The (11-22) surface of HfMn3 (space group P3m1) was studied in r²SCAN, where its surface formation energy equals 1.99 J/m^2. the ScHf₅(0001) surface (space group No. 189) was studied in r²SCAN, where its surface formation energy equals 1.91 J/m^2. the TiNb₅(010) surface (space group No. 65) was studied in r²SCAN, where its surface formation energy equals 2.17 J/m^2. Within r²SCAN, the Ti₂Ge₃(021) surface (space group No. 64) is found to have a surface formation energy of 1.44 J/m^2.